With WC, we obtain for the (10-10) surface of BaCu4As2 (R-3m) (6.0 Å film) a workfunction of 3.31 eV.
Calculations on the (110) surface of Zr4NbPd3 (P4/mmm) (7.2 Å film) with HSE06 hybrid DFT yield a workfunction of 3.93 eV.